CuNi3Pd (space group Cmcm) / MACE-MPA-0 (machine-learned potential) / B0 173 GPa
Al5GaTe6 (space group Cm) / HSE06+D3(BJ) / B0 31 GPa
Cu2GaPt5 (space group Pbam) / PBEsol / B0 237 GPa
MnFe3Co2Ni4 (space group Pmm2) / r2SCAN (remark: doubtful) / B0 182 GPa